{"compound": "a free-standing (110) film of 8 cation layers cut from polar orthorhombic (Pca21) Hf0.5Zr0.5O2", "system": "polar axis c, Hf and Zr in alternate planes, with 1 × (O replaced by 2 F) on each face per 37 Å² cell", "method": "HSE06 on r²SCAN+rVV10 geometries", "remark": "not checked against measurements; the k-mesh can miss a band edge", "mean ionization potential (IP) of the top and bottom surfaces [eV]": 8.95, "average electron affinity (EA) of the top and bottom surfaces [eV]": 3.35, "theoretical band-gap energy (counting any surface states) [eV]": 5.59}
{"compound": "vacuum-separated HfO2 (001) slab containing 6 cation planes and constructed from the non-centrosymmetric orthorhombic structure (space group Pca2_1)", "system": "c as the polar axis, biaxial strain of -3%, OH⁻/H⁺ adsorbed on the positive/negative polar surfaces, 1 each per 25 Å²", "method": "one-shot HSE06 on r²SCAN+rVV10 orbitals and geometries", "remark": "this method missed its lab check; sensitive to the arrangement of H; the k-mesh can miss a band edge", "ionisation energy from the bulk band edge (polarisation's positive face) [eV]": 7.49, "ionization energy from the bulk VBM at the negative polar surface [eV]": 8.07}
{"compound": "substrate-free ZrO2 film 2 cation layers thick, cut parallel to the (111) plane of the monoclinic P21/c crystal", "system": "exchange of one O for 2 F on both faces, 4 per face per 49 Å² cell", "method": "r²SCAN+rVV10", "remark": "the same calculation in HSE06 missed its lab check; the k-mesh can miss a band edge", "average bulk-referenced IP of the two surfaces [eV]": 10.02}
{"compound": "freestanding anatase-phase (I41/amd) TiO2 nanosheet with (001) faces and 6 cation layers", "system": "2×2 in-plane cell, uptake of 3 HF per face per 57 Å²", "method": "r²SCAN+rVV10", "remark": "the same calculation in HSE06 missed its lab check; sensitive to the arrangement of H; the k-mesh can miss a band edge", "average bulk-referenced IP of the two surfaces [eV]": 7.80}
{"compound": "unsupported (100) slab of rutile SnO2 (space group P42/mnm) containing 6 cation layers", "system": "after in-plane lattice relaxation, areas referred to the as-cut slab, bare surfaces", "method": "one-shot HSE06 on r²SCAN+rVV10 orbitals and geometries", "remark": "this method missed its lab check; the k-mesh can miss a band edge", "average bulk-referenced IP of the two surfaces [eV]": 9.35}
{"compound": "freestanding (10-10)-oriented film of wurtzite AlN (P63mc, 6 cation layers thick)", "system": "2×1 in-plane cell, uptake of 2 H2O per face per 31 Å²", "method": "r²SCAN+rVV10", "remark": "the same calculation in HSE06 missed its lab check; sensitive to the arrangement of H; the k-mesh can miss a band edge", "average bulk-referenced IP of the two surfaces [eV]": 7.06}
{"compound": "unsupported monoclinic θ-Al2O3(100) film (C2/m, 6 cation layers)", "system": "hkl for a 11.8 × 2.9 × 5.6 Å cell, ε_biax = -2%, bare", "method": "one-shot HSE06 on r²SCAN+rVV10 orbitals and geometries", "remark": "not checked against measurements; the k-mesh can miss a band edge", "mean ionization potential (IP) of the top and bottom surfaces [eV]": 8.09, "average electron affinity (EA) of the top and bottom surfaces [eV]": 1.66, "theoretical band-gap energy (counting any surface states) [eV]": 6.42}
{"compound": "a free-standing (-201) film of 6 cation layers cut from β (C2/m) Ga2O3", "system": "indexed on a 12.2 × 3.0 × 5.8 Å cell, 2×1 cell, with 2 × (O replaced by 2 F) on each face per 45 Å² cell", "method": "one-shot HSE06 on r²SCAN+rVV10 orbitals and geometries", "remark": "this method missed its lab check; the k-mesh can miss a band edge", "average bulk-referenced IP of the two surfaces [eV]": 9.36}
{"compound": "a free-standing (01-11) film of 6 cation layers cut from hexagonal (P-3m1) La2O3", "system": "indexed on a 3.9 × 3.9 × 6.1 Å cell, in-plane lattice relaxed, with areas as cut, bare", "method": "r²SCAN+rVV10", "remark": "not checked against measurements; the k-mesh can miss a band edge", "mean ionization potential (IP) of the top and bottom surfaces [eV]": 5.17, "average electron affinity (EA) of the top and bottom surfaces [eV]": 1.23, "theoretical band-gap energy (counting any surface states) [eV]": 3.93}